{"compound": "beta-trisilicon tetranitride", "system": "aluminum at the silicon position, charge state -1, free-carrier scattering neglected, defect concentration 1 × 10²⁰ cm⁻³", "method": "r2SCAN + T-matrix and Boltzmann transport", "remark": "this method missed its lab check on dopants that give free carriers; the defect's scattering is probably a little low; this method makes the pure crystal's conductivity far too high", "mean phonon-defect scattering rate (2 THz) [ns⁻¹]": 0.097, "mean phonon-defect scattering rate (3 THz) [ns⁻¹]": 1.2, "mean phonon-defect scattering rate (4 THz) [ns⁻¹]": 1.9, "mean phonon-defect scattering rate (6 THz) [ns⁻¹]": 14, "mean phonon-defect scattering rate (8 THz) [ns⁻¹]": 46, "mean phonon-defect scattering rate (12 THz) [ns⁻¹]": 55}
{"compound": "zincblende indium monophosphide", "system": "germanium at the phosphorus position, charge state -1, free-carrier scattering neglected, defect concentration 1 × 10²⁰ cm⁻³", "method": "HSE06 (partly with r2SCAN force constants) + T-matrix and Boltzmann transport", "remark": "the same calculation in r2SCAN missed its lab check on dopants that give free carriers; the defect's scattering is probably a little low", "mean phonon-defect scattering rate (0.5 THz) [ns⁻¹]": 0.012, "mean phonon-defect scattering rate (1 THz) [ns⁻¹]": 0.32, "mean phonon-defect scattering rate (1.5 THz) [ns⁻¹]": 6.9, "mean phonon-defect scattering rate (2 THz) [ns⁻¹]": 42, "mean phonon-defect scattering rate (3 THz) [ns⁻¹]": 30}
{"compound": "zincblende aluminum monophosphide", "space_group": "F-43m, No. 216", "system": "arsenic at the aluminum position, with 1 × 10²⁰ cm⁻³ of charge-neutral defects", "method": "HSE06 (partly with r2SCAN force constants) + T-matrix and Boltzmann transport", "remark": "the same calculation in r2SCAN missed its lab check; from a small supercell, whose images affect the defect strongly", "mean phonon-defect scattering rate (1 THz) [ns⁻¹]": 1.5, "mean phonon-defect scattering rate (1.5 THz) [ns⁻¹]": 11, "mean phonon-defect scattering rate (2 THz) [ns⁻¹]": 87, "mean phonon-defect scattering rate (3 THz) [ns⁻¹]": 220, "mean phonon-defect scattering rate (4 THz) [ns⁻¹]": 130, "mean phonon-defect scattering rate (6 THz) [ns⁻¹]": 66}
{"compound": "4H-SiC", "space_group": "P63mc", "system": "Se on C's site, 4H polytype, hexagonal (h) C site, charge +2, no free-carrier scattering, 1e20 defects/cm³", "method": "HSE06 (partly with r2SCAN force constants) + T-matrix and Boltzmann transport", "remark": "the same calculation in r2SCAN missed its lab check on dopants that give free carriers; the defect's scattering is probably a little low", "mean phonon-defect scattering rate (2 THz) [ns⁻¹]": 0.59, "mean phonon-defect scattering rate (3 THz) [ns⁻¹]": 4.4, "mean phonon-defect scattering rate (4 THz) [ns⁻¹]": 32, "mean phonon-defect scattering rate (6 THz) [ns⁻¹]": 280, "mean phonon-defect scattering rate (8 THz) [ns⁻¹]": 97, "mean phonon-defect scattering rate (12 THz) [ns⁻¹]": 100}
{"compound": "diamond cubic Si", "space_group": "Fd-3m", "system": "I on Si's site, charge +1, no free-carrier scattering, 1e20 defects/cm³", "method": "r2SCAN + T-matrix and Boltzmann transport", "remark": "this method missed its lab check on dopants that give free carriers; rough, as its electronic state depends on the k-points", "mean phonon-defect scattering rate (1 THz) [ns⁻¹]": 1.0, "mean phonon-defect scattering rate (1.5 THz) [ns⁻¹]": 11, "mean phonon-defect scattering rate (2 THz) [ns⁻¹]": 480, "mean phonon-defect scattering rate (3 THz) [ns⁻¹]": 85, "mean phonon-defect scattering rate (4 THz) [ns⁻¹]": 170, "mean phonon-defect scattering rate (6 THz) [ns⁻¹]": 120}
{"compound": "ZnInGaO4 (IGZO)", "space_group": "R3m, No. 160", "system": "germanium at the zinc position, ordered model, q = +2, n_def = 1×10²⁰ cm⁻³, without phonon-carrier scattering", "method": "HSE06 (partly with r2SCAN force constants) + T-matrix and Boltzmann transport", "remark": "the same calculation in r2SCAN missed its lab check on dopants that give free carriers; the defect's scattering is probably a little low; the real, disordered material conducts heat much less well", "mean phonon-defect scattering rate (0.5 THz) [ns⁻¹]": 0.037, "mean phonon-defect scattering rate (1 THz) [ns⁻¹]": 0.70, "mean phonon-defect scattering rate (1.5 THz) [ns⁻¹]": 5.0, "mean phonon-defect scattering rate (2 THz) [ns⁻¹]": 36, "mean phonon-defect scattering rate (3 THz) [ns⁻¹]": 51, "mean phonon-defect scattering rate (4 THz) [ns⁻¹]": 62}
{"compound": "monoclinic gallium sesquioxide", "system": "boron at the gallium position, neutral, B off-center at the tetrahedral Ga site, defect concentration 1 × 10²⁰ cm⁻³", "method": "r2SCAN + T-matrix and Boltzmann transport", "remark": "this method missed its lab check", "mean phonon-defect scattering rate (1.5 THz) [ns⁻¹]": 1.6, "mean phonon-defect scattering rate (2 THz) [ns⁻¹]": 5.0, "mean phonon-defect scattering rate (3 THz) [ns⁻¹]": 21, "mean phonon-defect scattering rate (4 THz) [ns⁻¹]": 53, "mean phonon-defect scattering rate (6 THz) [ns⁻¹]": 87}
{"compound": "tetragonal germanium(IV) oxide", "system": "arsenic at the germanium position, charge state +1, free-carrier scattering neglected, defect concentration 1 × 10²⁰ cm⁻³", "method": "PBEsol (partly with r2SCAN force constants) + T-matrix and Boltzmann transport", "remark": "the same calculation in r2SCAN missed its lab check on dopants that give free carriers; the defect's scattering is probably a little low; the change in the bonds probably reaches beyond the atoms calculated", "mean phonon-defect scattering rate (1.5 THz) [ns⁻¹]": 0.044, "mean phonon-defect scattering rate (2 THz) [ns⁻¹]": 0.15, "mean phonon-defect scattering rate (3 THz) [ns⁻¹]": 0.94, "mean phonon-defect scattering rate (4 THz) [ns⁻¹]": 4.6, "mean phonon-defect scattering rate (6 THz) [ns⁻¹]": 20, "mean phonon-defect scattering rate (8 THz) [ns⁻¹]": 18}
{"compound": "cubic diindium trioxide", "system": "arsenic at the oxygen position, defect charge +1, As in a relaxed off-site position, scattering by free carriers excluded, 1e20 defects per cm³", "method": "PBEsol (partly with r2SCAN force constants) + T-matrix and Boltzmann transport", "remark": "the same calculation in r2SCAN missed its lab check on dopants that give free carriers; the defect's scattering is probably a little low", "mean phonon-defect scattering rate (0.5 THz) [ns⁻¹]": 0.19, "mean phonon-defect scattering rate (1 THz) [ns⁻¹]": 3.8, "mean phonon-defect scattering rate (1.5 THz) [ns⁻¹]": 37, "mean phonon-defect scattering rate (2 THz) [ns⁻¹]": 150, "mean phonon-defect scattering rate (3 THz) [ns⁻¹]": 110, "mean phonon-defect scattering rate (4 THz) [ns⁻¹]": 100}
{"compound": "wurtzite aluminium nitride", "system": "oxygen at the nitrogen position, charge state +1, free-carrier scattering neglected, defect concentration 1 × 10²⁰ cm⁻³", "method": "HSE06 (partly with r2SCAN force constants) + T-matrix and Boltzmann transport", "remark": "the same calculation in r2SCAN missed its lab check on dopants that give free carriers; the defect's scattering is probably a little low", "mean phonon-defect scattering rate (2 THz) [ns⁻¹]": 0.025, "mean phonon-defect scattering rate (3 THz) [ns⁻¹]": 0.15, "mean phonon-defect scattering rate (4 THz) [ns⁻¹]": 0.52, "mean phonon-defect scattering rate (6 THz) [ns⁻¹]": 3.6, "mean phonon-defect scattering rate (8 THz) [ns⁻¹]": 27, "mean phonon-defect scattering rate (12 THz) [ns⁻¹]": 29}
{"compound": "α-aluminum(III) oxide", "space_group": "R-3c, No. 167", "system": "hydrogen at an interstitial site, charge state -1, free-carrier scattering neglected, defect concentration 1 × 10²⁰ cm⁻³", "method": "PBEsol (partly with r2SCAN force constants) + T-matrix and Boltzmann transport", "remark": "the same calculation in r2SCAN missed its lab check on dopants that give free carriers; the defect's scattering is probably a little low", "mean phonon-defect scattering rate (2 THz) [ns⁻¹]": 0.69, "mean phonon-defect scattering rate (3 THz) [ns⁻¹]": 3.6, "mean phonon-defect scattering rate (4 THz) [ns⁻¹]": 12, "mean phonon-defect scattering rate (6 THz) [ns⁻¹]": 98, "mean phonon-defect scattering rate (8 THz) [ns⁻¹]": 120, "mean phonon-defect scattering rate (12 THz) [ns⁻¹]": 140}
{"compound": "MgO", "space_group": "Fm-3m", "system": "Ga on Mg's site, charge +1, no free-carrier scattering, 1e20 defects/cm³", "method": "r2SCAN + T-matrix and Boltzmann transport", "remark": "this method missed its lab check on dopants that give free carriers; the defect's scattering is probably a little low", "mean phonon-defect scattering rate (2 THz) [ns⁻¹]": 0.35, "mean phonon-defect scattering rate (3 THz) [ns⁻¹]": 2.3, "mean phonon-defect scattering rate (4 THz) [ns⁻¹]": 13, "mean phonon-defect scattering rate (6 THz) [ns⁻¹]": 170, "mean phonon-defect scattering rate (8 THz) [ns⁻¹]": 59, "mean phonon-defect scattering rate (12 THz) [ns⁻¹]": 74}
{"compound": "3C-gallium monophosphide", "system": "vacancy on the Ga sublattice, charge state -3, free-carrier scattering neglected, defect concentration 1 × 10²⁰ cm⁻³", "method": "PBEsol (partly with r2SCAN force constants) + T-matrix and Boltzmann transport", "remark": "the same calculation in r2SCAN missed its lab check on dopants that give free carriers; the defect's scattering is probably a little low; the change in the bonds probably reaches beyond the atoms calculated; from a small supercell, whose images affect the defect strongly; a lower structure may have been missed; this charge state may not be the stable one", "mean phonon-defect scattering rate (0.5 THz) [ns⁻¹]": 0.083, "mean phonon-defect scattering rate (1 THz) [ns⁻¹]": 1.5, "mean phonon-defect scattering rate (1.5 THz) [ns⁻¹]": 9.6, "mean phonon-defect scattering rate (2 THz) [ns⁻¹]": 45, "mean phonon-defect scattering rate (3 THz) [ns⁻¹]": 81}
{"compound": "cubic diamond (carbon)", "system": "chlorine substitutional, charge state +1, free-carrier scattering neglected, defect concentration 1 × 10²⁰ cm⁻³", "method": "HSE06 (partly with r2SCAN force constants) + T-matrix and Boltzmann transport", "remark": "the same calculation in r2SCAN missed its lab check on dopants that give free carriers; from a small supercell, whose images affect the defect strongly", "mean phonon-defect scattering rate (4 THz) [ns⁻¹]": 1.7, "mean phonon-defect scattering rate (6 THz) [ns⁻¹]": 12, "mean phonon-defect scattering rate (8 THz) [ns⁻¹]": 68, "mean phonon-defect scattering rate (12 THz) [ns⁻¹]": 410, "mean phonon-defect scattering rate (16 THz) [ns⁻¹]": 240, "mean phonon-defect scattering rate (24 THz) [ns⁻¹]": 160}
{"compound": "zincblende GeSi", "space_group": "F-43m, No. 216", "system": "oxygen at an interstitial site, modeled as ordered, uncharged defects at 1E20/cm³", "method": "r2SCAN + T-matrix and Boltzmann transport", "remark": "this method missed its lab check; the real, disordered material conducts heat much less well; rough, as an atom is too loosely held to be harmonic", "mean phonon-defect scattering rate (0.5 THz) [ns⁻¹]": 0.0027, "mean phonon-defect scattering rate (1 THz) [ns⁻¹]": 17, "mean phonon-defect scattering rate (1.5 THz) [ns⁻¹]": 1.0, "mean phonon-defect scattering rate (2 THz) [ns⁻¹]": 7.8, "mean phonon-defect scattering rate (3 THz) [ns⁻¹]": 47, "mean phonon-defect scattering rate (4 THz) [ns⁻¹]": 39}
{"compound": "zinc-blende AlAs", "space_group": "F-43m", "system": "O on As's site, charge -1, O relaxed off the site, no free-carrier scattering, 1e20 defects/cm³", "method": "HSE06 (partly with r2SCAN force constants) + T-matrix and Boltzmann transport", "remark": "the same calculation in r2SCAN missed its lab check on dopants that give free carriers; the defect's scattering is probably a little low", "mean phonon-defect scattering rate (0.5 THz) [ns⁻¹]": 0.077, "mean phonon-defect scattering rate (1 THz) [ns⁻¹]": 1.4, "mean phonon-defect scattering rate (1.5 THz) [ns⁻¹]": 8.6, "mean phonon-defect scattering rate (2 THz) [ns⁻¹]": 34, "mean phonon-defect scattering rate (3 THz) [ns⁻¹]": 76, "mean phonon-defect scattering rate (4 THz) [ns⁻¹]": 110}
{"compound": "c-boron nitride", "system": "fluorine at the nitrogen position, with 1 × 10²⁰ cm⁻³ of charge-neutral defects", "method": "PBEsol (partly with r2SCAN force constants) + T-matrix and Boltzmann transport", "remark": "the same calculation in r2SCAN missed its lab check; from a small supercell, whose images affect the defect strongly; rough, as a distortion around the defect is nearly unstable", "mean phonon-defect scattering rate (3 THz) [ns⁻¹]": 1.1, "mean phonon-defect scattering rate (4 THz) [ns⁻¹]": 8.9, "mean phonon-defect scattering rate (6 THz) [ns⁻¹]": 55, "mean phonon-defect scattering rate (8 THz) [ns⁻¹]": 17, "mean phonon-defect scattering rate (12 THz) [ns⁻¹]": 110, "mean phonon-defect scattering rate (16 THz) [ns⁻¹]": 130}
{"compound": "wurtzite zinc monoxide", "space_group": "P63mc, No. 186", "system": "vanadium at the zinc position, charge state +3, free-carrier scattering neglected, defect concentration 1 × 10²⁰ cm⁻³", "method": "PBEsol (partly with r2SCAN force constants) + T-matrix and Boltzmann transport", "remark": "the same calculation in r2SCAN missed its lab check on dopants that give free carriers; the defect's scattering is probably a little low; the longest shear waves are probably too slow", "mean phonon-defect scattering rate (0.5 THz) [ns⁻¹]": 0.084, "mean phonon-defect scattering rate (1 THz) [ns⁻¹]": 0.91}
{"compound": "cubic gallium monoarsenide", "system": "molybdenum at an interstitial site, with 1 × 10²⁰ cm⁻³ of charge-neutral defects", "method": "r2SCAN + T-matrix and Boltzmann transport", "remark": "this method missed its lab check", "mean phonon-defect scattering rate (0.5 THz) [ns⁻¹]": 0.057, "mean phonon-defect scattering rate (1 THz) [ns⁻¹]": 1.4, "mean phonon-defect scattering rate (1.5 THz) [ns⁻¹]": 19, "mean phonon-defect scattering rate (2 THz) [ns⁻¹]": 130, "mean phonon-defect scattering rate (3 THz) [ns⁻¹]": 100, "mean phonon-defect scattering rate (4 THz) [ns⁻¹]": 96}
{"compound": "cubic boron monoarsenide", "system": "selenium at the arsenic position, charge state +1, free-carrier scattering neglected, defect concentration 1 × 10²⁰ cm⁻³", "method": "PBEsol (partly with r2SCAN force constants) + T-matrix and Boltzmann transport", "remark": "the same calculation in r2SCAN missed its lab check on dopants that give free carriers", "mean phonon-defect scattering rate (1.5 THz) [ns⁻¹]": 0.0072, "mean phonon-defect scattering rate (2 THz) [ns⁻¹]": 0.022, "mean phonon-defect scattering rate (3 THz) [ns⁻¹]": 0.12, "mean phonon-defect scattering rate (4 THz) [ns⁻¹]": 0.78, "mean phonon-defect scattering rate (6 THz) [ns⁻¹]": 3.0, "mean phonon-defect scattering rate (8 THz) [ns⁻¹]": 12}